crystal; space group; functional; result
MnAlW2O8; P-1; r2SCAN+U; "modulus of the aluminum nuclear quadrupole coupling e²Qq/h 7.30 MHz; highest NQR transition frequency for Al 2.00 MHz"
La2Zn; Pnma; r²SCAN; "hyperbolic bandwidth 0.00 eV; mean ε2 over 800–2500 nm (interband only, no Drude term) 57"
Y3RuIn3Ge2; P-62m; r²SCAN; "Re εr at 633 nm wavelength 11; absorptive part ε2 of the complex permittivity for 633 nm light 18"
Ca2Au6Ge3; P-62m; r²SCAN; "bare conduction-electron plasma energy Ep 3.94 eV; lowest of the three principal unscreened plasma energies 3.00 eV; energy of the lowest-lying plasmon 11.44 eV; −ε1/ε2 at 633 nm 0.31; solar energy absorption of an opaque layer 37 %; daylight transmittance of a 10 nm film 27 %"
Ag4TiS4; I-42m; r²SCAN; "mean atoms-in-molecules (AIM) charge on Ag 0.43 e; mean atoms-in-molecules (AIM) charge on Ti 1.73 e; mean atoms-in-molecules (AIM) charge on S -0.87 e"
Li2PtH6; Fm-3m; r²SCAN; conduction-band effective mass 0.39 mₑ
C34H28O16; P-1; r2SCAN+rVV10; calculated band-gap energy 1.15 eV
Ag2(SO4)F; C2; r2SCAN+rVV10; volume per atom 12.5 Å³/atom
TbOsB2; Pnma; r²SCAN; "plasma frequency ωp 1.88 eV; rms band velocity at the Fermi level 2.14 ×10⁵ m/s; ρλ 32.4 ×10⁻¹⁶ Ω m²; lowest Drude plasma frequency 1.66 eV; max. plasma freq. 2.07 eV; resistivity × MFP along the best axis 27.9 ×10⁻¹⁶ Ω m²"
Sc2ZrAuN; P4/mmm; r²SCAN; ρλ along the worst axis 21.1 ×10⁻¹⁶ Ω m²
La2Pt3Ga5; Ibam; r²SCAN; ρλ along the worst axis 32.7 ×10⁻¹⁶ Ω m²
WPt8; I4/mmm; r²SCAN; "average atomic basin volume of tungsten from Bader analysis 12.0 Å3; average atomic basin volume of platinum from Bader analysis 15.7 Å3"
AgPd2O4; C2/m; r²SCAN; "average atomic basin volume of silver from Bader analysis 20.1 Å3; average atomic basin volume of palladium from Bader analysis 12.1 Å3; average atomic basin volume of oxygen from Bader analysis 12.2 Å3"
SrCuIn3; I4mm; r²SCAN; "distance between the nearest copper and indium atoms 2.57 Å; distance between the nearest strontium and indium atoms 3.46 Å"
Rb2Mg2SeS2; C2/m; r2SCAN+rVV10; formation enthalpy -1.51 eV/atom
Re3B; Cmcm; r²SCAN; "Re εr at 633 nm wavelength 2.6; absorptive part ε2 of the complex permittivity for 633 nm light 33"